Calculated properties

Q: What does Eliashberg theory (on r2SCAN's linear response, with PBEsol's spin-orbit correction) give for hexagonal intermetallic BaAu6In4 in P-6?
A: The r2SCAN electronic specific heat coefficient γ, including any spin-orbit correction is 22.58 mJ/(mol K²), the anisotropic Eliashberg Tc (r2SCAN, with any spin-orbit correction) is 3.3 K, the λe-ph is 0.96, the Tc (isotropic Migdal–Eliashberg) is 3.2 K, the spread of the SC gap Δ(k) over the FS (r2SCAN, incl. any SOC correction) is 18 % and the intrinsic London penetration depth from r²SCAN, with any correction for spin-orbit coupling is 61 nm.

Q: What does r2SCAN+rVV10 give for monoclinic Mg6(NO3)(OH)7F4 in P21?
A: The enthalpy of formation is -2.2 eV/atom.